DD-r2SCAN gives the F_O–In_Hf pair in m-HfO2 (at the O site with 3 Hf neighbors (average distance 2.08 Å), spin moment 1 μB in the -1 charge state and 0 μB in the -2 charge state) (remark: one charge is never the lowest (negative U); it has rearranged away from the named sites; such values missed their lab check) a ΔE_rel at q = -1, initial geometry q = -2 of 2.30 eV. r2SCAN predicts that interstitial Pt in α-Al2O3 (R-3c) (net spin 1 μB at charge +3 and 0 μB at charge +2) (remark: the same atoms are lower as another defect; a lower electronic state was found; such values missed their lab check) has a ΔE_rel at q = +3, initial geometry q = +2 of 1.49 eV, a Huang-Rhys parameter for charge state +3, from the relaxed geometry of charge state +2 of 29, an effective phonon frequency ħΩ for charge state +3 in the +3/+2 configuration coordinate diagram of 44 meV, a ΔE_rel at q = +2, initial geometry q = +3 of 1.62 eV, a Huang-Rhys parameter for charge state +2, from the relaxed geometry of charge state +3 of 31 and an effective phonon frequency ħΩ for charge state +2 in the +3/+2 configuration coordinate diagram of 45 meV. HISS gives the P_Si–H_i pair in quartz (SiO2) (P3221) (M_tot = 0 μ_B at q = 0, M_tot = 1 μ_B at q = -1) (remark: one charge is never the lowest (negative U); such values missed their lab check) a ΔE_rel at q = 0, initial geometry q = -1 of 2.50 eV. HSE06 predicts that the B_C–Mg_Si pair in 4H-SiC (quasi-cubic (k) C and Si sites, total magnetic moment 2 μ_B for q = +1 and 1 μ_B for q = 0, metastable configuration for q = 0) (remark: one charge is never the lowest (negative U); such values missed their lab check) has a ΔE_rel at q = +1, initial geometry q = 0 of 0.37 eV, a Huang-Rhys parameter for charge state +1, from the relaxed geometry of charge state 0 of 6.7, an effective phonon frequency ħΩ for charge state +1 in the +1/0 configuration coordinate diagram of 48 meV, a ΔE_rel at q = 0, initial geometry q = +1 of 0.35 eV, a Huang-Rhys parameter for charge state 0, from the relaxed geometry of charge state +1 of 6.2 and an effective phonon frequency ħΩ for charge state 0 in the +1/0 configuration coordinate diagram of 47 meV.